Computed values

| crystal | system | functional | result |
|---|---|---|---|
| HfBiTe | two-dimensional crystal, parallel-stacked bilayer, Te on top of Hf | LDA | density of states within about 0.2 eV of the Fermi level 0.445 states/eV per atom; binding energy of the two layers 0.298 J/m² |
| NbSeTe | two-dimensional crystal, bilayer, 0° twist, Se at the hollow site | r²SCAN+rVV10 | density of states within about 0.2 eV of the Fermi level 0.951 states/eV per atom |
| Ta2CSeTe | two-dimensional crystal | LDA | density of states within about 0.2 eV of the Fermi level 0.158 states/eV per atom |
| FeCl2 | two-dimensional crystal, parallel-stacked bilayer, Cl on top of Fe | LDA | density of states within about 0.2 eV of the Fermi level 0.897 states/eV per atom; spin polarisation near the Fermi level -100 %; largest spin moment on one atom 3.539 μB |